We ran r²SCAN on CaLi<sub>4</sub>Sb<sub>2</sub>(11-20) surface (R-3m) (thickness t = 9.3 Å) and found that its VBM depth below vacuum is 4.06 eV. We ran r²SCAN on Au<sub>2</sub>InSn (Pmmn) and found that its density of electronic states g(E) within roughly 0.2 eV on either side of the Fermi level is 0.317 states/eV per atom. When a Sn atom occupying a Ta lattice site in L12 Co<sub>3</sub>Ta (substitution level 1/8) is calculated with r2SCAN+rVV10, the density of electronic states g(E) within roughly 0.4 eV on either side of the Fermi level is 0.865 states/eV per atom. When an Al atom occupying a Sn lattice site in HfPd<sub>9</sub>Sn<sub>2</sub> (P4/mmm) (substitution level 1/4) is calculated with GGA-PBEsol, the ΔE<sub>sub</sub> is -0.40 eV. When BrCl<sub>5</sub>HOs (Cm) is calculated with HSE06+D3, the maximum local spin moment is 2.068 μB and the formation energy referenced to the C2/m phases of OsHBr<sub>6</sub> and OsHCl<sub>6</sub> is -10.97 meV atom⁻¹. When P substituting for N (next to 1 Ti and 5 Zr) in Zr3TiN4 (I4/mmm) (1 in 16) is calculated with r²SCAN, the density of electronic states g(E) within roughly 0.4 eV on either side of the Fermi level is 0.406 states/eV per atom. When a Ge atom occupying a Si lattice site (site 2 of 2) in Si<sub>4</sub>Ti<sub>5</sub> (P4<sub>1</sub>2<sub>1</sub>2) (substitution level 1/16) is calculated with DFT-LDA, the density of electronic states g(E) within roughly 0.4 eV on either side of the Fermi level is 0.646 states/eV per atom. When a (010)-oriented surface of ruthenium monoboride (RuB) (Immm) (thickness t = 12.3 Å) is calculated with vdW-DF3-opt2, the work function φ is 5.71 eV.